titanium disilicide (TiSi2) (Cmcm), solute Ni atoms, element-rich limits at μ_i = μ_i(pure element) or where a vacancy formation energy reaches zero, other compounds neglected | optB86b-vdW on r²SCAN geometries (remark: the same calculation in r2SCAN missed its lab check) | equilibrium activation energy for diffusion by the Ti vacancy mechanism, relative to its most stable site (Ti-rich limit) 10.14 eV | equilibrium E_a for Si-vacancy-assisted diffusion from the ground-state site, Ti-rich 1.49 eV | equilibrium E_a for Ti-vacancy-assisted diffusion from the ground-state site, Si-rich 5.90 eV | equilibrium activation energy for diffusion by the Si vacancy mechanism, relative to its most stable site (Si-rich limit) 2.34 eV
TiB2 (P6/mmm), dissolved La, rich limits set by the pure elements or spontaneous vacancies, ignoring other compounds | r2SCAN (remark: this method missed its lab check; may not be converged with the cell's size; this route is in doubt) | equilibrium activation energy for diffusion by the Ti vacancy mechanism, relative to its most stable site (Ti-rich limit) 10.62 eV | equilibrium E_a for Ti-vacancy-assisted diffusion from the ground-state site, B-rich 7.26 eV
TiC (Fm-3m), dissolved Na, rich limits set by the pure elements or spontaneous vacancies, ignoring other compounds | optB86b-vdW on r²SCAN geometries (remark: the same calculation in r2SCAN missed its lab check; this route is in doubt) | equilibrium activation energy for diffusion by the Ti vacancy mechanism, relative to its most stable site (Ti-rich limit) 7.67 eV | equilibrium E_a for Ti-vacancy-assisted diffusion from the ground-state site, C-rich 6.81 eV
RuTi (Pm-3m), solute Ag atoms, element-rich limits at μ_i = μ_i(pure element) or where a vacancy formation energy reaches zero, other compounds neglected | RPBE on r²SCAN geometries (remark: the same calculation in r2SCAN missed its lab check; may not be converged with the cell's size; this route is in doubt) | equilibrium E_a for Ti-vacancy-assisted diffusion from the ground-state site, Ru-rich 4.62 eV | equilibrium activation energy for diffusion by the Ti vacancy mechanism, relative to its most stable site (Ti-rich limit) 7.68 eV
dititanium nitride (Ti2N) (P42/mnm), solute Na atoms, element-rich limits at μ_i = μ_i(pure element) or where a vacancy formation energy reaches zero, other compounds neglected | optB86b-vdW on r²SCAN geometries (remark: the same calculation in r2SCAN missed its lab check) | equilibrium activation energy for diffusion by the Ti vacancy mechanism, relative to its most stable site (Ti-rich limit) 5.86 eV | equilibrium E_a for Ti-vacancy-assisted diffusion from the ground-state site, N-rich 3.69 eV
titanium monosilicide (TiSi) (Pnma), solute Mo atoms, element-rich limits at μ_i = μ_i(pure element) or where a vacancy formation energy reaches zero, other compounds neglected | r2SCAN (remark: this method missed its lab check) | equilibrium activation energy for diffusion by the Ti vacancy mechanism, relative to its most stable site (Ti-rich limit) 7.05 eV | equilibrium E_a for Ti-vacancy-assisted diffusion from the ground-state site, Si-rich 5.44 eV